Q: What does r2SCAN meta-GGA give for a Ta₂Co/ZnO(101̄0) Schottky junction?
A: The interface energy is -1.45 J/m².

Q: What does r2SCAN+rVV10 with HSE06 band edges give for Zn(0001) in contact with 4H-type SiC(112̄0)?
A: The electron barrier is 1.44 eV.

Q: What does r2SCAN+rVV10 with HSE06 band edges give for cubic FeNi₃(110)/rock-salt MgO(100) (remark: this method failed a lab check: a barrier's change between two metals on one substrate)?
A: The electron barrier is 3.28 eV and the hole barrier is 3.41 eV.

Q: What does r2SCAN+rVV10 give for orthorhombic TiP₂S₆(110) covered by 1T-PdTe₂(0001)?
A: The shortest distance across is 3.06 Å and the interface dipole is -0.61 eV.

Task: estimate the HSE06 hybrid DFT result for F-43m BP(111)B on F-43m SiC(111)A, fit 4 (remark: not checked against measurements).
Answer: valence offset (film less substrate) 1.25 eV and conduction offset (film less substrate) 0.98 eV

Task: estimate the r2SCAN meta-GGA result for a LaRu₂/AlGaN₂(0001) Schottky junction.
Answer: interface energy 0.59 J/m²

Task: estimate the r2SCAN+rVV10 with HSE06 band edges result for a film of tetragonal InGaP₂(001) [zincblende (100)] on tetragonal ZnGeAs₂(100), fit 3 (remark: not checked against measurements).
Answer: valence offset (film less substrate) -0.50 eV and conduction offset (film less substrate) 0.26 eV

Task: estimate the r2SCAN+rVV10 with HSE06 band edges result for Ia-3 Gd2O3(110) on P31c Si3N4(10-10) (remark: 4f levels left out).
Answer: valence offset (film less substrate) -1.76 eV and conduction offset (film less substrate) -2.51 eV

Task: estimate the r2SCAN meta-GGA result for a Ta₂Si/Si(111) Schottky junction, with Ir segregated at the interface.
Answer: interface energy 0.80 J/m²

Q: What does r2SCAN+rVV10 give for Al(001) in contact with AlF₃(101̄0)?
A: The spacing is 2.85 Å.

Q: What does HSE06 hybrid DFT give for a film of cubic CuBr(110) on cubic InP(110) (remark: not checked against measurements)?
A: The valence offset (film less substrate) is 0.06 eV and the conduction offset (film less substrate) is 0.85 eV.

Q: What does r2SCAN+rVV10 give for I4/mmm MoSi2(110) on Fm-3m Co2FeSi(111)?
A: The work of separation is 4.62 J/m², the shortest distance across is 2.23 Å and the contact potential is -0.48 eV.